Simulation summary

(010) K2BC3N3 surface in Fdd2, 6.6 Å thin film by r2SCAN => electron affinity χ 1.1 eV